DFT results

Ir2Ni in Pnma, neutral Ir monovacancy (site 2 of 2), supercell size: 24 atoms, chemical potential limit: Ir-rich / HSE06 (remark: doubtful: it includes the strain energy of another functional's geometry) / E_f: 1.84 eV
FeNbRu2 in P4/mmm, neutral Ru monovacancy, 32-atom supercell, elemental reference states / LDA / E_f: 1.70 eV
Mn2O7Sr3 in I4/mmm, neutral O monovacancy (site 3 of 3), 48-atom supercell, elemental reference states / r²SCAN+rVV10 (remark: not the ground state; doubtful: it includes the strain energy of another functional's geometry) / E_f: 2.48 eV
Ca3Ag3As2Sb in P31m, neutral Ag-on-As antisite, 27-atom cell, from the pure elements / HSE06 (remark: doubtful: it includes the strain energy of another functional's geometry) / E_f: 3.25 eV
CsScUSe5 in Cmcm, neutral Sc interstitial, 32-atom cell, from the pure elements / vdW-DF-cx (remark: doubtful: it includes the strain energy of another functional's geometry) / E_f: -0.49 eV
AuPd2Sc5 in I4/mcm, neutral Sc monovacancy (12-fold site), 32-atom supercell, elemental reference states / r2SCAN / E_f: 2.13 eV
TiMo6Co in C2/m, neutral Ti-on-Mo antisite (next to 3 Co, 10 Mo and 1 Ti), 24-atom cell, from the pure elements / HSE06 (remark: doubtful: it includes the strain energy of another functional's geometry) / E_f: -0.71 eV
Ru2VZn in Fm-3m, neutral Zn monovacancy, 32-atom supercell, elemental reference states / HSE06 (remark: doubtful: it includes the strain energy of another functional's geometry) / E_f: 3.24 eV
AlMoN2Ta2 in P4/nmm, neutral C in an interstitial position, 48-atom supercell, elemental reference states / r²SCAN+D3(BJ)-ATM+SOC (remark: doubtful: it includes the strain energy of another functional's geometry) / E_f: 1.29 eV
CHf4N3 in C2/m, neutral N monovacancy (site 1 of 4), 48-atom supercell, elemental reference states / PBEsol / E_f: 3.38 eV
Al2As4Ga3P in P1, neutral As monovacancy (site 1 of 4), 30-atom supercell, elemental reference states / PBEsol (remark: doubtful) / E_f: 3.59 eV
Mn3Te8V, neutral vanadium-on-Mn antisite in a sheet, 36-atom supercell, elemental reference states / r2SCAN / E_f: -0.30 eV
In3GaAl2As6 in Cm, neutral As vacancy (next to 2 Ga and 2 In), 36-atom cell, from the pure elements / r²SCAN+rVV10 (remark: doubtful: it includes the strain energy of another functional's geometry) / E_f: 3.17 eV
ordered ZnS0.75Se0.25 in Cm, neutral Se monovacancy (site 1 of 2), 32-atom supercell, elemental reference states / HSE06 / E_f: 3.63 eV
CrPd3Ti4 in P4/mmm, neutral Pd monovacancy (13-fold site), 32-atom supercell, elemental reference states / MS0 (remark: doubtful: it includes the strain energy of another functional's geometry) / E_f: 2.58 eV
CuGePSe in R3m, neutral P-on-Se antisite, 28-atom supercell, elemental reference states / optB88-vdW (remark: doubtful: it includes the strain energy of another functional's geometry) / E_f: 0.31 eV